First-principles data

| compound | symmetry | system | theory | remark | surface formation energy [J/m2] |
|---|---|---|---|---|---|
| SrCaBr4 | R-3m | (11-20)-oriented surface, d_slab = 5.2 Å | LDA | - | 0.31 |
| AuCuSb | Pmm2 | (010)-oriented surface, d_slab = 10.5 Å | PBEsol | - | 0.72 |
| FeNiB2 | Pmn2_1 | (100)-oriented surface, d_slab = 9.2 Å | PBE | doubtful | 2.98 |
| KNiS2 | C2/c | (001)-oriented surface, d_slab = 5.1 Å | AM05 | - | 0.50 |
| HfSiC2 | R3m | (11-20)-oriented surface, d_slab = 5.0 Å | PBE | - | 1.75 |
| TiN | - | (110)-oriented surface, d_slab = 10.4 Å | PET-OMAD-S (machine-learned potential) | - | 3.04 |
| HfMoP2 | Imm2 | (010) surface, 6.8 Å film | PET-MAD-S 1.6 (machine-learned potential) | - | 2.29 |
| LiIr3 | Imm2 | (100)-oriented surface, d_slab = 5.3 Å | optB88-vdW | doubtful: it includes the strain energy of another functional's geometry | 3.06 |
| ZnNiTe2 | P-3m1 | (10-10) surface, 3.7 Å film | PBE | doubtful: it includes the strain energy of another functional's geometry | 0.23 |
| tetragonal ZrAl3 | - | (100)-oriented surface, d_slab = 4.0 Å | EAM (force field) | - | 1.09 |
| GaBNSb | R3m | (11-20)-oriented surface, d_slab = 3.5 Å | SevenNet-l3i5 (machine-learned potential) | - | 0.16 |
| delta′-Ti2N | - | (001)-oriented surface, d_slab = 8.9 Å | PET-OMAD-S (machine-learned potential) | - | 1.90 |